Computed values

r2SCAN+rVV10 run on cubic Cd8Te7Se (F-43m) finished: bulk elastic modulus = 44 GPa